Relaxed structures from a DFT study of interstitial O in amorphous In-Ga-Zn oxide (In:Ga:Zn = 1:1:2)

They can include metastable forms and reference structures, such as a clean host or a free molecule. Learned potentials proposed many of the starting structures, and made any amorphous part.

A periodic cell (Ga18In18O91Zn36, charge -1, net moment 1 μB), relaxed in r2SCAN:
163
Lattice="12.7859 0 0 0 12.7859 0 0 0 12.7859" pbc="T T T"
O 5.91 6.279 0.065
O 11.034 7.6 0.065
Ga 12.68 8.447 0.195
In 4.884 10.281 0.152
Zn 11.088 11.448 0.318
O 2.953 5.591 0.525
O 12.692 10.279 0.469
O 4.865 12.34 0.488
In 11.487 2.206 0.575
O 6.838 9.725 0.772
O 9.654 10.241 0.813
In 10.512 5.594 0.922
Zn 7.274 7.667 0.853
O 6.594 2.631 1.022
Zn 8.374 3.441 1.016
O 7.947 12.633 1.055
In 1.004 5.549 1.179
O 1.544 12.699 1.239
O 11.193 0.265 1.399
Zn 6.277 0.693 1.515
O 0.814 7.642 1.541
O 3.071 10.331 1.522
Ga 1.299 10.902 1.46
O 10.215 3.487 1.633
Ga 8.09 10.89 1.55
In 4.504 6.437 1.707
Zn 10.036 8.577 1.68
O 8.98 6.962 1.759
O 0.305 2.502 1.954
O 11.922 5.642 2.436
Zn 4.069 11.828 2.47
O 6.286 7.281 2.6
O 4.733 4.632 2.721
In 1.459 1.066 2.999
Zn 6.232 3.473 2.955
O 8.002 4.274 2.977
O 1.616 4.702 3.026
O 5.521 0.102 3.222
Ga 10.948 0.363 3.172
O 3.23 2.141 3.222
Zn 12.511 3.864 3.187
Zn 7.926 6.176 3.216
Zn 12.414 7.317 3.185
O 0.954 10.328 3.197
O 3.239 7.291 3.267
O 11.132 8.715 3.268
O 7.969 10.352 3.325
Ga 3.249 3.924 3.456
In 2.95 9.312 3.461
O 4.942 10.095 3.523
Zn 9.685 3.471 3.565
O 9.564 1.446 3.7
Ga 12.1 10.081 3.983
O 10.778 11.454 3.978
O 2.836 12.477 3.991
O 12.471 0.867 4.132
In 6.318 8.601 4.183
Zn 2.045 6.188 4.317
Ga 4.309 1.083 4.493
O 5.742 2.383 4.513
O 11.228 3.935 4.593
Ga 9.091 10.884 4.64
Zn 6.051 11.492 4.657
O 8.05 7.239 4.865
O 0.31 6.688 4.963
O 3.06 4.688 5.206
Ga 8.99 1.22 5.41
O 2.84 9.635 5.543
O 6.172 4.836 5.627
Zn 11.492 5.517 5.576
O 8.267 12.324 5.564
O 12.535 9.619 5.715
O 6.81 9.953 5.718
Zn 2.992 11.56 5.758
Ga 12.256 1.033 5.923
O 5.133 7.506 5.853
O 4.871 12.453 5.864
O 8.183 2.727 6.035
O 3.451 1.795 6.051
Ga 6.357 3.051 6.088
Zn 4.465 5.677 6.098
Zn 9.355 8.102 6.115
O 9.7 10.025 6.169
Zn 7.136 6.323 6.34
O 10.5 1.216 6.506
O 10.978 7.169 6.71
In 0.374 7.907 6.681
Ga 3.77 8.524 6.657
O 0.601 2.216 6.789
O 0.085 12.374 6.833
In 2.554 3.422 6.9
In 11.629 10.786 7.136
O 2.368 7.45 7.204
Zn 8.996 3.931 7.32
O 10.816 4.54 7.256
Zn 8.49 11.386 7.321
Ga 6.569 9.268 7.404
O 7.764 7.837 7.488
In 4.387 0.697 7.659
O 1.046 4.693 7.704
O 2.706 11.947 7.699
O 5.792 2.422 7.756
O 7.48 5.08 7.821
O 3.951 4.941 7.904
Zn 1.326 0.702 8.028
O 4.82 9.267 7.983
In 12.281 3.349 8.174
O 10.225 11.582 8.417
In 9.982 0.879 8.545
O 0.309 9.938 8.546
O 2.845 2.017 8.626
In 11.062 6.134 8.627
O 7.358 10.458 8.553
O 7.93 0.311 8.664
In 2.228 6.004 8.779
O 0.089 7.176 8.788
O 9.157 2.779 8.928
Zn 7.847 6.715 9.065
Ga 1.746 11.052 9.053
O 11.843 1.517 9.16
Zn 5.464 4.833 9.152
In 7.133 2.165 9.329
O 5.165 12.482 9.392
Zn 4.575 10.481 9.476
Ga 12.547 8.71 9.832
Ga 6.971 11.828 9.787
O 11.551 4.344 9.927
O 9.495 6.217 9.938
O 1.121 12.589 9.853
O 6.215 6.415 10.005
O 10.772 9.022 10.13
O 2.826 10.116 10.154
Ga 3.141 2.72 10.277
Zn 10.112 10.854 10.255
O 3.252 6.766 10.39
O 1.955 4.145 10.494
Ga 12.399 0.503 10.606
O 7.314 3.865 10.621
O 4.639 3.779 10.744
In 9.568 3.836 10.745
O 5.857 10.557 10.973
O 8.404 11.501 11.021
O 6.688 1.163 11.186
Zn 0.199 3.872 11.179
Zn 2.627 8.482 11.198
Zn 5.131 7.309 11.268
Zn 9.845 7.732 11.288
O 0.714 8.327 11.333
O 11.202 12.115 11.268
Zn 4.901 0.268 11.425
O 3.334 1.433 11.558
Zn 3.352 5.165 11.553
Zn 7.339 5.733 11.617
Zn 7.598 9.792 11.649
O 7.995 7.928 11.72
O 0.179 1.824 11.807
O 9.759 2.052 11.945
Zn 6.068 3.012 11.967
Zn 8.51 0.521 12.1
O 4.141 8.459 12.409
Zn 1.822 0.996 12.536
O 8.93 4.918 12.462
O 12.311 4.646 12.757

A periodic cell (Ga18In18O91Zn36, charge -1, net moment 1 μB), relaxed in HSE06:
163
Lattice="12.7859 0 0 0 12.7859 0 0 0 12.7859" pbc="T T T"
O 11.043 7.61 0.037
O 5.926 6.269 0.063
Ga 12.689 8.444 0.171
In 4.896 10.279 0.162
Zn 11.115 11.422 0.32
O 2.99 5.595 0.543
O 12.722 10.268 0.48
O 4.867 12.324 0.493
In 11.453 2.146 0.591
Zn 7.292 7.652 0.822
O 6.845 9.72 0.768
O 9.667 10.227 0.804
In 10.56 5.602 0.887
O 6.61 2.625 1.038
Zn 8.37 3.499 1.027
O 7.949 12.611 1.067
In 1.045 5.578 1.19
O 1.565 12.682 1.265
O 11.192 0.232 1.421
Zn 6.282 0.673 1.534
O 0.814 7.646 1.521
O 3.087 10.319 1.534
Ga 1.316 10.882 1.487
Ga 8.11 10.87 1.536
O 10.232 3.496 1.604
In 4.54 6.405 1.73
O 9.005 6.953 1.719
Zn 10.063 8.569 1.68
O 0.279 2.471 1.946
O 11.93 5.651 2.428
Zn 4.041 11.867 2.455
O 6.307 7.285 2.587
O 4.749 4.629 2.768
In 1.454 1.068 3.003
Zn 6.244 3.449 2.971
O 8.009 4.282 2.991
O 1.63 4.695 3.019
O 5.499 0.108 3.234
Ga 10.968 0.346 3.191
O 3.208 2.145 3.239
Zn 12.514 3.874 3.152
Zn 7.969 6.196 3.193
O 3.237 7.283 3.24
Zn 12.429 7.319 3.176
O 0.977 10.3 3.215
O 11.158 8.722 3.267
O 8.036 10.29 3.307
Zn 9.705 3.463 3.539
Ga 3.257 3.921 3.483
In 3.009 9.297 3.455
O 4.982 10.089 3.495
O 9.588 1.439 3.697
Ga 12.123 10.073 3.998
O 10.798 11.444 3.991
O 2.821 12.49 3.997
O 12.483 0.867 4.145
In 6.449 8.691 4.08
Zn 2.056 6.181 4.312
Ga 4.297 1.095 4.506
O 5.706 2.406 4.54
O 11.237 3.936 4.574
Ga 9.108 10.878 4.645
Zn 5.982 11.502 4.67
O 8.092 7.314 4.811
O 0.323 6.689 4.962
O 3.051 4.683 5.227
Ga 9.003 1.213 5.398
O 2.89 9.633 5.52
Zn 11.507 5.503 5.571
O 8.297 12.319 5.553
O 12.537 9.614 5.735
O 6.805 9.98 5.695
Zn 2.969 11.562 5.757
Ga 12.256 1.047 5.931
O 6.191 4.814 5.871
O 5.133 7.471 5.867
O 4.841 12.472 5.881
O 8.17 2.689 6.035
O 3.432 1.806 6.071
Ga 6.346 2.994 6.118
Zn 9.373 8.109 6.128
Zn 4.437 5.661 6.158
O 9.715 10.035 6.178
Zn 7.044 6.495 6.251
O 10.501 1.232 6.503
Ga 3.784 8.514 6.648
O 10.984 7.15 6.704
In 0.36 7.893 6.675
O 0.581 2.225 6.817
O 0.069 12.382 6.829
In 2.532 3.418 6.922
In 11.635 10.794 7.141
O 2.357 7.469 7.209
Zn 8.995 3.914 7.287
O 10.817 4.532 7.262
Zn 8.506 11.396 7.323
Ga 6.567 9.313 7.385
O 7.767 7.897 7.488
In 4.36 0.7 7.67
O 1.035 4.685 7.739
O 2.683 11.952 7.698
O 5.788 2.386 7.786
O 7.458 5.059 7.76
O 3.894 4.926 7.941
Zn 1.32 0.705 8.029
O 4.827 9.273 7.967
In 12.266 3.354 8.198
O 10.235 11.608 8.407
In 9.972 0.898 8.527
O 7.334 10.503 8.536
O 2.837 2.014 8.64
In 11.046 6.128 8.62
O 0.292 9.952 8.554
O 7.941 0.331 8.68
In 2.203 6.023 8.774
O 0.063 7.179 8.776
O 9.141 2.788 8.924
Zn 7.807 6.755 9.024
Ga 1.728 11.062 9.052
O 11.809 1.535 9.179
Zn 5.386 4.829 9.193
In 7.13 2.165 9.343
O 5.154 12.487 9.377
Zn 4.576 10.493 9.463
Ga 12.532 8.713 9.821
Ga 6.964 11.854 9.785
O 1.093 12.595 9.843
O 11.523 4.344 9.942
O 9.459 6.239 9.879
O 6.21 6.383 9.993
O 10.766 9.03 10.12
O 2.824 10.126 10.124
Zn 10.115 10.868 10.243
Ga 3.125 2.696 10.298
O 3.23 6.744 10.388
O 1.938 4.104 10.529
Ga 12.379 0.506 10.604
O 7.323 3.83 10.658
O 4.623 3.752 10.766
In 9.563 3.792 10.752
O 5.847 10.597 10.976
O 8.4 11.499 11.008
O 6.675 1.14 11.178
Zn 0.173 3.865 11.202
Zn 2.634 8.493 11.164
Zn 5.134 7.284 11.277
Zn 9.832 7.734 11.263
O 0.716 8.346 11.309
O 11.217 12.097 11.275
Zn 4.883 0.242 11.423
O 3.311 1.403 11.567
Zn 3.308 5.147 11.56
Zn 7.352 5.717 11.593
Zn 7.572 9.799 11.63
O 7.979 7.935 11.682
O 0.146 1.811 11.827
O 9.767 2.019 11.938
Zn 6.063 2.979 11.981
Zn 8.491 0.5 12.102
O 8.969 4.924 12.437
O 4.155 8.492 12.358
Zn 1.793 0.997 12.559
O 12.369 4.739 12.75
